DFT results

Ti3NbC2N2 in #166 by WC -> DOS within ~0.2 eV of EF 0.376 states/eV per atom
ZnTiH6 in #225 by r²SCAN -> formation energy per atom 0.3 eV atom⁻¹
Ca2Pt2Al in Immm, +1.5% uniaxial strain along [001] by r²SCAN -> d_max from Al to its first coordination shell 2.510 Å, strain averaged over the two transverse directions -0.283 %
Sr2AuHg3 in #44, keeping the Sr2AuZn3 lattice by MS-PBEl -> DOS within ~0.2 eV of EF 0.546 states/eV per atom
BaOsF6 in R-3 by SevenNet-l3i5 (machine-learned potential) -> bulk elastic modulus 32 GPa
TaTiSi2 in R-3m by r²SCAN -> formation energy per atom -0.3 eV atom⁻¹
YScAl2N4 in #119 by r²SCAN -> computed VBM–CBM gap 1.4 eV
Ga4NPSb2 in #160 by r²SCAN -> computed VBM–CBM gap 0.0 eV